Computed values

[transition-state theory on r2SCAN+rVV10] 4H-SiC(0001) with 1 ML of H (one atop each surface Si), reaction Si-H* + MoF6 → Si-MoF5* + HF, lateral cell area 0.98 nm², under 10 Pa of gas (remark: this method missed its lab check on sticking probabilities; an electron probably moves on adsorption; its electronic state is in doubt; on the hexagonally stacked one of this polytype's two terraces; with estimated vibrations): log10 of the net rate per site in s⁻¹ at 150 °C, ignoring competing reactions = -26.9, log10 of the net rate per site in s⁻¹ at 250 °C, ignoring competing reactions = -21.7, log10 of the net rate per site in s⁻¹ at 350 °C, ignoring competing reactions = -18.2, log10 of the net rate per site in s⁻¹ at 450 °C, ignoring competing reactions = -15.7
[transition-state theory on ωB97M-V//r2SCAN+rVV10] a-HfO₂ slab with 6.7 surface OH per nm², reaction O-H* + HfCp(OMe)3 → O-Hf(C5H5)(OMe)2* + MeOH (HfCp(OMe)3 = (cyclopentadienyl)trimethoxohafnium) at a full inhibitor layer of acetic acid (bound by AcOH + OH* → C2H3O2* + H2O; 6.7 per nm²), less one molecule per cell,, lateral cell area 1.19 nm², under 10 Pa of gas (remark: not checked against measurements; a spectator ligand has slipped on or left its metal; an unconfirmed saddle; one patch of a glass that a learned potential made; other bonds change too; with estimated vibrations): log10 of the net rate per site in s⁻¹ at 150 °C, ignoring competing reactions = -1.8, log10 of the net rate per site in s⁻¹ at 250 °C, ignoring competing reactions = -2.9, log10 of the net rate per site in s⁻¹ at 350 °C, ignoring competing reactions = -3.6
[transition-state theory on optB88-vdW//r2SCAN+rVV10] a-SiO₂ slab with 4.1 surface OH per nm², reaction [C7H5O2]* + Ru(tmm)(CO)3 → [C7H5O2]Ru(tmm)(CO)2* + CO (Ru(tmm)(CO)3 = tricarbonyl(trimethylenemethane)ruthenium) at a full inhibitor layer of benzoic acid (bound by PhCOOH + OH* → C7H5O2* + H2O; 3.4 per nm²), less one molecule per cell,, lateral cell area 1.45 nm², under 10 Pa of gas (remark: not checked against measurements; an unconfirmed saddle; one patch of a glass that a learned potential made; the slab has a lower form; with estimated vibrations): log10 of the net rate per site in s⁻¹ at 150 °C, ignoring competing reactions = -7.9, log10 of the net rate per site in s⁻¹ at 250 °C, ignoring competing reactions = -6.3, log10 of the net rate per site in s⁻¹ at 350 °C, ignoring competing reactions = -5.2
[transition-state theory on rev-vdW-DF2//r2SCAN+rVV10] bare Co(0001), reaction Ru(tmm)(CO)3 → C7H5O3Ru* + H* (by C-H scission; Ru(tmm)(CO)3 = tricarbonyl(trimethylenemethane)ruthenium) at a full inhibitor layer of butylphosphonic acid (bound by BuPO3H2 → PC4H10O3* + ½ H2; 5.4 per nm²), 1.47 nm² cell, gas at 10 Pa (remark: not checked against measurements; from a constrained structure, not a true saddle; the final products' energy is unknown; the inhibitors move aside, over an unknown barrier; with estimated vibrations): log10 of the net rate per site in s⁻¹ at 150 °C, ignoring competing reactions = -93.0, log10 of the net rate per site in s⁻¹ at 250 °C, ignoring competing reactions = -75.5, log10 of the net rate per site in s⁻¹ at 350 °C, ignoring competing reactions = -63.6
[transition-state theory on rev-vdW-DF2//r2SCAN+rVV10] wurtzite-structure (B4) CoO(0001) with 5.7 bridging OH per nm², standing in for the native oxide of cobalt, reaction O-H* + Ru(tmm)(CO)3 → O-Ru(CO)3(tmm·H)* (Ru(tmm)(CO)3 = tricarbonyl(trimethylenemethane)ruthenium) at a full inhibitor layer of (dimethylamino)trimethylsilane (bound by SiMe3(NMe2) + H* → SiC3H9* + C2H7N; 2.8 per nm²), lateral cell area 1.40 nm², under 10 Pa of gas (remark: not checked against measurements; from a constrained structure, not a true saddle; the final products' energy is unknown; this method nearly closes the oxide's gap; with estimated vibrations): log10 of the net rate per site in s⁻¹ at 150 °C, ignoring competing reactions = -55.1, log10 of the net rate per site in s⁻¹ at 250 °C, ignoring competing reactions = -44.7, log10 of the net rate per site in s⁻¹ at 350 °C, ignoring competing reactions = -37.6
[transition-state theory on optB88-vdW//r2SCAN+rVV10] TiN(111) fully covered by NH groups sitting where the next N atoms would be, reaction N-H* + HfCp(NMe2)3 → N-Hf(NMe2)3* + CpH (HfCp(NMe2)3 = (cyclopentadienyl)tris(dimethylamido)hafnium), lateral cell area 0.93 nm², under 10 Pa of gas (remark: r2SCAN+rVV10 missed its lab check on sticking probabilities; crowded by its periodic images; with estimated vibrations): log10 of the net rate per site in s⁻¹ at 150 °C, ignoring competing reactions = -18.7, log10 of the net rate per site in s⁻¹ at 250 °C, ignoring competing reactions = -16.1, log10 of the net rate per site in s⁻¹ at 350 °C, ignoring competing reactions = -14.4, log10 of the net rate per site in s⁻¹ at 450 °C, ignoring competing reactions = -13.2
[transition-state theory on optB88-vdW//r2SCAN+rVV10] clean (0001) surface of ruthenium, reaction Hf(NMe2)4 → C8H23HfN4* + H* (by C-H scission; Hf(NMe2)4 = tetrakis(dimethylamido)hafnium) at a full inhibitor layer of 1-hexene (bound by BuCHCH2 → C6H11* + ½ H2; 4.4 per nm²), lateral cell area 1.57 nm², under 10 Pa of gas (remark: not checked against measurements; assumes that the H is carried off; the inhibitors move aside, over an unknown barrier; with estimated vibrations): log10 of the net rate per site in s⁻¹ at 150 °C, ignoring competing reactions = -26.9, log10 of the net rate per site in s⁻¹ at 250 °C, ignoring competing reactions = -23.0, log10 of the net rate per site in s⁻¹ at 350 °C, ignoring competing reactions = -20.4
[transition-state theory on rev-vdW-DF2//r2SCAN+rVV10] bare W(110), reaction Al(iBu)3 → Al(iBu)2* + iBu* (Al(iBu)3 = triisobutylaluminium) at a full inhibitor layer of aniline (bound by aniline → C6H6N* + ½ H2; 2.7 per nm²), less one molecule per cell,, 1.48 nm² cell, gas at 10 Pa (remark: not checked against measurements; from a constrained structure, not a true saddle; the product can fall back, so it assumes a further step that takes 1 s; with estimated vibrations): log10 of the net rate per site in s⁻¹ at 150 °C, ignoring competing reactions = 0.7, log10 of the net rate per site in s⁻¹ at 250 °C, ignoring competing reactions = -0.9, log10 of the net rate per site in s⁻¹ at 350 °C, ignoring competing reactions = -3.4
[transition-state theory on HSE06-D3(BJ)//r2SCAN+rVV10] a-Si₂N₂O with mixed termination (1.7 NH₂ + 3.4 OH + 3.4 NH per nm²), reaction N-H* + RuCp2 → N-Ru(C5H5)* + CpH (RuCp2 = bis(cyclopentadienyl)ruthenium), lateral cell area 1.18 nm², under 10 Pa of gas (remark: r2SCAN+rVV10 missed its lab check on sticking probabilities; its edge-sharing tetrahedra may be unusually reactive; one patch of a glass that a learned potential made; the product can fall back, so it assumes a further step that takes 1 s; the slab has a lower form; with estimated vibrations): log10 of the net rate per site in s⁻¹ at 150 °C, ignoring competing reactions = -25.8, log10 of the net rate per site in s⁻¹ at 250 °C, ignoring competing reactions = -19.9, log10 of the net rate per site in s⁻¹ at 350 °C, ignoring competing reactions = -15.9, log10 of the net rate per site in s⁻¹ at 450 °C, ignoring competing reactions = -13.0
[transition-state theory on r2SCAN+rVV10] clean (111) surface of copper, reaction Ir(MeCp)(chd) → C12H14Ir* + H* (by C-H scission; Ir(MeCp)(chd) = (1,3-cyclohexadiene)(methylcyclopentadienyl)iridium), lateral cell area 0.88 nm², under 10 Pa of gas (remark: this method missed its lab check on sticking probabilities; assumes that the H is carried off; with estimated vibrations): log10 of the net rate per site in s⁻¹ at 150 °C, ignoring competing reactions = -0.6, log10 of the net rate per site in s⁻¹ at 250 °C, ignoring competing reactions = -0.7, log10 of the net rate per site in s⁻¹ at 350 °C, ignoring competing reactions = -0.7, log10 of the net rate per site in s⁻¹ at 450 °C, ignoring competing reactions = -0.7
[transition-state theory on r2SCAN+rVV10] amorphous Al2O3 with 7.2 OH per nm², carrying the product of O-H* + MoOF4 → O-MoOF3* + HF, reaction MoOF3* + H2 → MoHOF2* + HF, 1.11 nm² cell, gas at 10 Pa (remark: not checked against measurements; a lower path may exist; one patch of a glass that a learned potential made; the slab has a lower form): log10 of the net rate per site in s⁻¹ at 150 °C, ignoring competing reactions = -13.2, log10 of the net rate per site in s⁻¹ at 250 °C, ignoring competing reactions = -10.2, log10 of the net rate per site in s⁻¹ at 350 °C, ignoring competing reactions = -8.2, log10 of the net rate per site in s⁻¹ at 450 °C, ignoring competing reactions = -6.7
[transition-state theory on HSE06-D3(BJ)//r2SCAN+rVV10] amorphous TiO2 with 4.1 OH per nm², carrying the product of O-H* + Mo(MeCp)(CO)2(NO) → O-Mo(CO)2(NO)* + MeCpH, reaction Mo(CO)2(NO)* + H2 → MoH(CO)2(NO)* + H* (with that H on an atom that held the fragment), lateral cell area 1.46 nm², under 10 Pa of gas (remark: not checked against measurements; one patch of a glass that a learned potential made; the product can fall back, so it assumes a further step that takes 1 s; with estimated vibrations): log10 of the net rate per site in s⁻¹ at 150 °C, ignoring competing reactions = -7.6, log10 of the net rate per site in s⁻¹ at 250 °C, ignoring competing reactions = -8.1, log10 of the net rate per site in s⁻¹ at 350 °C, ignoring competing reactions = -8.5, log10 of the net rate per site in s⁻¹ at 450 °C, ignoring competing reactions = -8.8